Calculated properties

monoclinic indium gallium oxide (InGa3O6) (space group Cm) by r2SCAN+rVV10 → atomic volume 11 Å3/atom
LiCu2VS4 (space group P-42m) by r2SCAN meta-GGA → atomic volume 21 Å3/atom